First-principles data

(01-12) surface of InF3, reaction In(tfac)* + F* + Htfac(g) → In(tfac)2* + HF(g) (tfac = trifluoroacetylacetonate) at a top In atom (originally bonded to 6 F), 1.17 nm^2 surface supercell; rev-vdW-DF2//r2SCAN+rVV10 (remark: not checked against measurements; a state may be metastable); ΔE of ligand uptake 0.25 eV
WC in P-6m2, free-standing 0.71 nm thick (0001) film, 5 atomic layers, both faces W-terminated, with 6.8 Cl atoms/nm² adsorbed in an ordered layer on the top face, 300 K, current along [11-20]; r²SCAN (remark: not checked against measurements; the adsorbed atoms are so close that they probably repel and overlap); ballistic conductance normalised to width 4.73 G₀/nm; ballistic conductance per unit area 0.516 ×10¹⁵ S/m²; ballistic conductance per unit area relative to bulk 1.95; conductivity ratio σ/σ_bulk assuming equal, constant relaxation times 1.22; fraction of the adsorbate-free film's ballistic conductance along the same lattice direction 0.997
gallium arsenide, complex of an As vacancy and a Si-for-As substitution (V_{As}–Si_{As}), spin-polarized, total moment 0 μB at charge state +2 and 1 μB at charge state +1; r²SCAN (remark: one charge is never the lowest (negative U); such barriers missed their lab check, and real ones can be far lower); hole capture barrier E_b (classical, CCD, initial charge state q = +1) 0.05 eV; ΔE_b for h⁺ capture (Marcus), initial charge state +1 0.03 eV
amorphous In2O3, O atom (bonded to 4 In; 3.71 Å from the defect) at an O vacancy (charge +2; the missing O was bonded to 3 In; nearest metals In at 2.1 Å, In at 2.2 Å, In at 2.5 Å, In at 3.4 Å and In at 3.8 Å); HSE06 on r2SCAN geometries (remark: such values missed their lab check; a learned potential made the glass); ¹⁷O C_Q 1.82 MHz
silicon, complex of a substitutional S impurity and a substitutional Pt impurity (S_{Si}–Pt_{Si}), spin-polarized, total moment 1 μB at charge state +1 and 2 μB at charge state 0; HSE (remark: the spin is unsure; such values missed their lab check); FWHM at 0 K of the luminescence from electron capture by a centre of charge +1 0.12 eV
hafnium silicate in I41/amd, complex of an O vacancy and a B-for-Si substitution (V_{O}–B_{Si}), charge 0, spin 1/2, about Cs symmetry, nucleus: O with 1 Si at 1.63 Å and 2 Hf at 2.10 to 2.26 Å, 2.1 Å from the atom with the most spin; DD-PBE0 on HSE06 geometries; isotropic hyperfine interaction with the oxygen-17 nucleus -25.0 MHz; electron–nuclear dipolar coupling constant T for ¹⁷O (A∥ = A_iso + 2T) -1.29 MHz; C_Q(¹⁷O) -2.97 MHz; atomic spin population (Voronoi partitioning) 0.012 electrons
amorphous mixed oxide of indium, gallium and zinc in the atomic proportions 1:2:1, O atom (bonded to 2 In, 1 Ga and 1 Zn; 3.03 Å from the defect) at interstitial H (charge -1; as a hydroxyl; nearest metals Ga at 2.5 Å, Ga at 2.5 Å, Ga at 2.8 Å, In at 2.8 Å and In at 3.0 Å); LAK on r2SCAN geometries (remark: such values missed their lab check; a learned potential made the glass; it may ionize in a larger cell; metals trap two of the electrons, and in HSE06 such forms are almost never as stable as charge +1; includes a lasting rearrangement of the glass); ¹⁷O C_Q -1.71 MHz
elementary step N2O* → NO* + N* on the Ir(111) surface precovered by 2.5 Me-amd nm⁻², 1.61 nm² cell, Me-amd: N,N'-dimethylacetamidinate; RPBE//rev-vdW-DF2 (remark: the barrier may be too high, as the path starts above the reactants' lowest state); forward barrier E_a,fwd, referenced to the adsorbed reactant 0.69 eV; transition-state energy relative to the separately adsorbed products 1.98 eV; saddle-point energy with respect to the gaseous reactant 0.64 eV
monoclinic zirconia in P21/c, complex of a N-for-O substitution and a N-for-O substitution (N_{O}–N_{O}), charge +2, spin 1, on the O site with 3 Zr at a mean 2.09 Å and the O site with 3 Zr at a mean 2.09 Å, about C1 symmetry, nucleus: Zr with 5 O at 2.03 to 2.17 Å and 2 N at 2.23 to 2.38 Å, 2.23 Å from the atom with the most spin; DD-PBE0 on HSE06 geometries (remark: the ground state is unsure; the isotropic part lacks core polarization); ⁹¹Zr dipolar hyperfine term T (A∥ = a_iso + 2T) -5.06 MHz
reaction Ru(CH2CHCHCH2)(PhEt)(g) + 2 CH3OH(g) → Ru(s) + 6 C2H4(g) + 2 CO(g), PhEt: ethylbenzene; ωB97M(2) with measured sublimation enthalpies (remark: the same calculation in ωB97M-V missed its lab check); heat of reaction at 298 K (ΔH) 3.65 eV
amorphous SiO2 with 4.1 Si-CH3 per nm², C atom (in a molecule with no bond to the surface; bonded to 3 H and Hf) of intact adsorbed Hf(MeCp)2Me(OMe), coverage 0.69 per nm²; r2SCAN ΔSCF on r2SCAN+rVV10 geometries (remark: not checked against measurements; one small patch, and a learned potential made the glass); initial-state part of the C 1s shift (relative to C bonded to 3 H and Hf in gaseous Hf(MeCp)2Me(OMe)) -0.16 eV; final-state (screening) part of the C 1s shift (relative to C bonded to 3 H and Hf in gaseous Hf(MeCp)2Me(OMe)) -0.59 eV
non-crystalline In-Ga oxide of metal composition In:Ga = 2:1, O atom (bonded to 2 In and 1 Ga; 3.80 Å from the defect) at interstitial H (charge -1; as a hydroxyl; nearest metals Ga at 2.5 Å, In at 2.6 Å, In at 2.7 Å, Ga at 2.8 Å and In at 3.5 Å); HSE06 on r2SCAN geometries (remark: such values missed their lab check; a learned potential made the glass; it may ionize in a larger cell; metals trap two of the electrons, and in HSE06 such forms are almost never as stable as charge +1; the sign means little, as η is near 1); ¹⁷O C_Q -4.92 MHz